First-principles data

orthorhombic antimony(III) iodide (Pnma) by r2SCAN+D4 => frequency of ¹²¹Sb's highest NQR line 66.1 MHz
SbBr2 (C2/m) by r2SCAN+D4 => frequency of ¹²¹Sb's highest NQR line 164.6 MHz
triclinic AlSbBr5 (P-1) by r2SCAN+D4 => frequency of ¹²¹Sb's highest NQR line 166.0 MHz